crystal	system	method	remark	result
hydroxylated α-cristobalite SiO₂(101) with 4.9 single silanols per nm²	reaction O-TaCl4* + AlHMe2 → O-TaHCl3* + AlMe2Cl (ligand swap with a co-reactant; following O-H* + TaCl5 → O-TaCl4* + HCl; the grafted Ta is bonded to one O and one OH of the surface), 1.63 nm² slab cell	r²SCAN+rVV10	not checked against measurements; the saddle may be that of another motion	Ea from the adsorbed state 0.59 eV; ΔETS with reactants at infinite separation as reference -0.80 eV; reverse activation energy from the adsorbed products 0.84 eV; overall activation energy, largest rise from any state to a later one, with desorption included 1.28 eV
substitutional W on the Si site 2.8 Å below the Si/Ti-terminated C54-TiSi₂(131) surface	shortest axis a, longest axis c	BEEF-vdW on rescaled rev-vdW-DF2 geometries	the same calculation in rev-vdW-DF2 missed its lab check on pure metals	reaction energy ΔE for host + W(s) → W-substituted host + Si(s) 1.57 eV; segregation energy ΔE_seg referenced to a like site 4.6 Å beneath the surface (negative values favour this site) -0.45 eV
amorphous In-Zn oxide (In:Zn = 5:1)	In atom (with a share of the trapped electrons; neighbours O at 2.06, 2.06, 2.15 and 2.41 Å; nearest metal In at 2.83 Å; 4.22 Å from the defect) at interstitial H (charge -1; as a hydroxyl; nearest metals In at 2.6 Å, In at 3.0 Å, In at 3.0 Å, In at 3.3 Å and In at 3.3 Å)	r2SCAN	a learned potential made the glass; the structure isn't a minimum in HSE06; it may ionize in a larger cell; metals trap two of the electrons, and in HSE06 such forms are almost never as stable as charge +1; includes a lasting rearrangement of the glass	defect-induced increase in the s-electron population of the atom's sphere 0.07
RhCl(PF₃)₂* dissociation to Rh(PF₃)₂* + Cl* on Si/Rh(211) with 4.5 Si atoms/nm²	simulation cell of 1.78 nm² in the surface plane	harmonic transition-state theory on r²SCAN+rVV10//rev-vdW-DF2	the same calculation in rev-vdW-DF2 missed its lab check on clean surfaces' barriers; a bond is so stretched that an adsorbate may be little more than its pieces; it may split as it lands; the barrier may be far too high, as the path may not begin at the reactant's lowest pose; the barrier may be far too high, as the top wasn't joined to the reactant; no saddle, as the path falls straight to the products; the slab's lower magnetic state isn't used; may be too fast, as any rise to the separated fragments isn't counted	lg(k_fwd/s⁻¹) at 200 °C 9.6; lg(k_fwd/s⁻¹) at 300 °C 10.1; lg(k_fwd/s⁻¹) at 400 °C 10.5